Crystal  Functional  Remark  Thermodynamic energy threshold E_thr at 0 K [eV]
gas-phase dissociative electron attachment e⁻ + InCl2(SMe) → InCl(SMe) + Cl⁻  CCSD(T)//ωB97X-D3(BJ)  not checked against measurements  0.25